Calculated properties

According to DFT-r2SCAN, ordered Ta0.75Nb0.25Au2 in Immm, no. 71 has an avg. distance from Ta to its 14 NNs of 2.977 Å.